Computed values

| formula | symmetry | system | method | remark | result |
|---|---|---|---|---|---|
| Pt2Ag3 | R-3m | (10-11) surface, 9.6 Å film | PBEsol | - | density of states within about 0.2 eV of the Fermi energy 0.525 states/eV per atom |
| BaLa5Sb6 | C2/m | (010) surface, 20.8 Å film | BLYP | doubtful: the cells may differ in a second way, such as a distortion that only some of them made, so their differences needn't come from the stated change | density of states within about 0.2 eV of the Fermi energy 0.285 states/eV per atom |
| W3Mo2Ni | Amm2, orthorhombic | (0 1 0) surface plane, 9.7 Å thin film | r²SCAN+rVV10 | - | density of states within about 0.2 eV of the Fermi energy 0.843 states/eV per atom |
| ZrTi2Nb2N5 | I4mm, tetragonal | (1 1 0) surface plane, 8.7 Å thin film | r²SCAN+D3(BJ) | - | density of states within about 0.2 eV of the Fermi energy 0.394 states/eV per atom |
| HfAuN | - | slab cut parallel to the (010) plane, thickness ≈ 10 Å, indices referred to the ordered cell, Hg substituted for the outermost Au | HSE06 | - | density of states within about 0.2 eV of the Fermi energy 0.154 states/eV per atom |
| Zr4CN3 | P4/mmm, tetragonal | (1 1 0) surface plane, 11.5 Å thin film | MVS | - | density of states within about 0.2 eV of the Fermi energy 0.342 states/eV per atom |
| V6Au | R-3, rhombohedral | - | r²SCAN+D3(BJ)-ATM+SOC | - | density of states within about 0.2 eV of the Fermi energy 0.901 states/eV per atom |
| Rh6Zn5B | Immm, orthorhombic | (0 0 1) surface plane, 6.1 Å thin film | r²SCAN+SOC | - | density of states within about 0.2 eV of the Fermi energy 0.822 states/eV per atom |
| Cu2SbTe3 | Cc, monoclinic | (0 1 0) surface plane, 14.7 Å thin film | HSE06 | - | density of states within about 0.2 eV of the Fermi energy 0.336 states/eV per atom |
| Ca8Ga2Si | C2/m, monoclinic | (1 1 0) surface plane, 9.9 Å thin film | BEEF-vdW | - | density of states within about 0.2 eV of the Fermi energy 0.746 states/eV per atom |
| Ag3In | P63/mmc | (10-10) surface, 10.2 Å film | LDA | doubtful | density of states within about 0.2 eV of the Fermi energy 0.321 states/eV per atom |
| Ce2Br5 | P2_1/m, monoclinic | (0 0 1) surface plane, 13.4 Å thin film | PBEsol | - | density of states within about 0.2 eV of the Fermi energy 1.821 states/eV per atom; max. atomic spin moment ms 1.230 Bohr magnetons |
| Ta6W5Mo | Immm, orthorhombic | (0 1 0) surface plane, 20.4 Å thin film | PBEsol | - | density of states within about 0.2 eV of the Fermi energy 0.753 states/eV per atom |
| ZrPd2Cu | Pmmn, orthorhombic | (1 0 0) surface plane, 4.6 Å thin film | rev-vdW-DF2 | - | density of states within about 0.2 eV of the Fermi energy 0.497 states/eV per atom |
| Ti4RuPd | P4/mmm, tetragonal | - | OFR2 | - | density of states within about 0.2 eV of the Fermi energy 0.694 states/eV per atom |
| BaRu2As2 | - | (101) film, about 8 Å thick (on the ordered crystal's own axes), with Bi for the outermost As | PBEsol | - | density of states within about 0.2 eV of the Fermi energy 0.959 states/eV per atom |
| Au5Cu4 | I4/mmm, tetragonal | (0 0 1) surface plane, 7.3 Å thin film | PBEsol | doubtful | density of states within about 0.2 eV of the Fermi energy 0.256 states/eV per atom |
| TaIrSi | Pnma, orthorhombic | (1 1 0) surface plane, 4.9 Å thin film | r2SCAN | - | density of states within about 0.2 eV of the Fermi energy 0.494 states/eV per atom |
| Zr2NbAu | P4/mmm, tetragonal | - | HSE06 | - | density of states within about 0.2 eV of the Fermi energy 0.813 states/eV per atom; mean magnitude of the group velocity on the Fermi surface 4.725 10⁵ m/s |
| Nb3MoAl2C2 | P3m1 | (11-20) surface, 7.7 Å film | HSE06 | - | density of states within about 0.2 eV of the Fermi energy 0.317 states/eV per atom |
| rhombohedral vanadium trioxide | - | (10-11) surface plane, 4.0 Å thin film | PBEsol | - | density of states within about 0.2 eV of the Fermi energy 0.580 states/eV per atom; near-EF spin polarization -2.20 %; max. atomic spin moment ms 0.074 Bohr magnetons |
| Ag3SF2 | Immm, orthorhombic | (0 1 0) surface plane, 7.3 Å thin film | PBEsol | - | density of states within about 0.2 eV of the Fermi energy 0.254 states/eV per atom |
| Fe2TlS2 | I4/mmm, tetragonal | (1 0 0) surface plane, 7.3 Å thin film | HSE06 | - | density of states within about 0.2 eV of the Fermi energy 0.277 states/eV per atom |
| Y2Pd2In | P4/mbm, tetragonal | (1 0 0) surface plane, 15.3 Å thin film | r2SCAN | - | density of states within about 0.2 eV of the Fermi energy 0.567 states/eV per atom |